{"compound": "the reaction SiHI* → SiH* + I* on Si-terminated IrSi(011) (axes b < a < c)", "method": "rev-vdW-DF2", "Si-I bond length in the transition state (breaking bond) [Å]": 3.32, "magnitude of the TS imaginary frequency with the slab atoms held fixed [cm^-1]": 159, "net adsorbate charge at the transition state from Bader analysis [e]": 0.53, "ZPE difference between transition state and initial state [eV]": -0.03}